1. Ni₃Rh₅ (P6̄m2): r²SCAN shear modulus 99 GPa, Young's modulus 262 GPa
2. TmTe (P6̄m2): r²SCAN shear modulus 44 GPa, Young's modulus 109 GPa
3. MnV2O5 (C2/c): r2SCAN+U shear modulus 61 GPa, Young's modulus 156 GPa
4. CaCl₂F₁₂ (P3̄): r²SCAN shear modulus 3 GPa, Young's modulus 9 GPa
5. Cr2UO6 (P-31m): r²SCAN shear modulus 87 GPa, Young's modulus 231 GPa
6. Al3CrO6 (R32): r2SCAN+U shear modulus 151 GPa, Young's modulus 378 GPa
7. InSn₂As (Pmmn): r2SCAN+rVV10 shear modulus 25 GPa, Young's modulus 64 GPa
8. RbH₂SeI (Pmma): r2SCAN+rVV10 shear modulus 5 GPa, Young's modulus 12 GPa